Simulation summary

Compound	Space group	Method	Result
LaPtAg	Pnma, orthorhombic	r2SCAN	principal EFG component V_zz at the Pt site -26.4 ×10²¹ V/m²; EFG asymmetry (Pt) 0.77
YAuS2	Pnma, orthorhombic	r2SCAN	principal EFG component V_zz at the Au site -50.0 ×10²¹ V/m²; EFG asymmetry (Au) 0.12; unsigned quadrupole coupling constant (QCC) of Au 661 MHz; highest-frequency Au NQR line 331 MHz
CaPtIrO6	P-31c, trigonal	r2SCAN	principal EFG component V_zz at the Ir site 10.9 ×10²¹ V/m²; EFG asymmetry (Ir) 0.00
C24H16Cl4Hg2N6	P-1	r²SCAN+rVV10	principal EFG component V_zz at the Hg site -35.3 ×10²¹ V/m²; EFG asymmetry (Hg) 0.26; unsigned quadrupole coupling constant (QCC) of Hg 331 MHz; highest-frequency Hg NQR line 167 MHz
IrSCl	P3m1	r²SCAN+rVV10	principal EFG component V_zz at the Ir site -5.35 ×10²¹ V/m²; EFG asymmetry (Ir) 0.00; unsigned quadrupole coupling constant (QCC) of Ir 106 MHz; highest-frequency Ir NQR line 52.8 MHz
Y3Pt2Ge3	Cmcm	r2SCAN	principal EFG component V_zz at the Pt site 21.2 ×10²¹ V/m²; EFG asymmetry (Pt) 0.32
Sc3AuC	Imma, orthorhombic	r2SCAN	principal EFG component V_zz at the Au site -17.3 ×10²¹ V/m²; EFG asymmetry (Au) 0.58; unsigned quadrupole coupling constant (QCC) of Au 229 MHz; highest-frequency Au NQR line 121 MHz
Ba4PtAg	P4/mmm, tetragonal	r2SCAN	principal EFG component V_zz at the Pt site -1.31 ×10²¹ V/m²; EFG asymmetry (Pt) 0.00